| Crystal | Functional | Remark | Closest Pt contact distance at the base of the step [Å] | qB at the foot of the step [e] | Size of the Hirshfeld local spin moment at the step foot [Bohr magnetons] |
|---|---|---|---|---|---|
| isolated Pd adatom at a close-packed step edge of Pt(100) | r2SCAN+rVV10 | the program warned about an electronic state | 2.63 | 0.14 | 0.00 |